Computed values

When Mg in place of Ga at the 180° domain wall on (11-20) in wurtzite GaN (the armchair inversion boundary, charge -1, one defect per 114 Å² of wall, wall moving held flat) is calculated with r2SCAN on r2SCAN+rVV10 geometries (remark: not checked against measurements), the barrier for the same area of wall without the defect is 2.256 eV.
We ran LDA on r2SCAN+rVV10 geometries on scandium substituting for titanium at the 180-degree domain wall on (100) in tetragonal BaTiO3 (coherently strained on SrTiO3, defect in the -1 charge state at (0.5, 0.5, 0.5) of the non-polar reference cell, areal defect density on the wall 1/65 Å⁻², flat-wall migration) (remark: not checked against measurements; may not be converged with the cell's length) and found that its barrier for the same area of wall without the defect is 0.378 eV.
We ran r2SCAN+rVV10 on substitutional Sn on the Zn site at the 180° domain wall lying in the (21-30) plane of wurtzite ZnO (stepped IDB* (a kink each 2½ cells), propagating through movement of those kinks, net defect charge +2, one defect in each 89 Å² of wall) (remark: not checked against measurements) and found that its barrier for the same area of wall without the defect is 0.491 eV.
We ran r2SCAN+rVV10 on Mg in place of Hf at the 180° domain wall on (100) in polar orthorhombic (Pca21) HfO2 (with the tetragonal pattern kept and the polar layers in register, charge -2, defect at (0, 0, 0) of the non-polar parent's cell, one defect per 51 Å² of wall, wall moving with oxygen staying in its cation tetrahedron) (remark: not checked against measurements; depends on the cell's width) and found that its barrier for the same area of wall without the defect is 0.308 eV.
We ran LDA on r2SCAN+rVV10 geometries on La dopant on the Hf site at the 180° (010) domain wall in orthorhombic Pca2_1 HfO2 (tetragonal pattern preserved, polar layers aligned, ε = +1% biaxial ⊥ polar axis, q = -1, site (0, 0, 0) in the non-polar parent cell, 53 Å² of wall per defect, O kept within its cation tetrahedron during wall motion) (remark: not checked against measurements; may be far too low, as this method favours a form midway through the step) and found that its barrier for the same area of wall without the defect is 0.255 eV.